At the GAM level, trigonal Ga3InP4 [P3m1] (ε_biax = -1% in the (10-10) plane) shows a mean electron mass of 0.21 m_e.

At the PBEsol level, Sc2C2N4O [C2/c] shows a mean electron mass of 1.93 m_e.

At the HSE06+D3 level, chloranil (C6Cl4O2) (ε_biax = -1.5% in the (001) plane) (remark: doubtful) shows a mean electron mass of 4.22 m_e.

At the r2SCAN+rVV10 level, C16H8Te3 [P212121] (remark: doubtful) shows a mean electron mass of 4.13 m_e.

According to LDA, delafossite AlCuO2 [R-3m] (uniaxially strained by +1% along [0001]) has a mean electron mass of 0.71 m_e.

At the vdW-DF-C09 level, 1T-HfS2 (uniaxially strained by +1% along [0001]) shows a mean electron mass of 0.51 m_e.

According to SCAN+rVV10, β-cristobalite SiO2 [I-42d] (ε_biax = -2.4% in the (100) plane) has a mean electron mass of 0.53 m_e. In experiments on SiO2 (amorphous), the electron mass is 0.5 m_e (film, tunnelling effective mass, thermally grown thin oxide, Fowler-Nordheim tunnelling).

At the r2SCAN+rVV10 level, rhombohedral Bi3AsTe6 [R3m] shows a mean electron mass of 0.15 m_e.

According to HLE17, tetragonal Mg2STe [I-42d] has a mean electron mass of 0.26 m_e.

At the r2SCAN+D3(BJ) level, tetragonal SbOBr [P4/nmm] (ε_biax = +1.5% in the (001) plane) shows a mean electron mass of 0.36 m_e.

According to LDA, BaCu2TiS4 [I222] (at 4.5 GPa) has a mean electron mass of 0.46 m_e.

At the HISS+SOC level, monoclinic C7H4F2Se [P2_1/m] (at 1 GPa) shows a mean electron mass of 1.30 m_e.